With GGA-PBEsol, we obtain for C at the asymmetric 35.4° grain boundary (1 -4 1)/(-11 -4 5) (Σ27) in fcc Cu (most stable arrangement found, 4.92 solute atoms per nm²) (remark: not checked against measurements; a lower structure may exist) a Ē_seg per solute atom from the most stable bulk Cu site, negative if bound of -1.22 eV.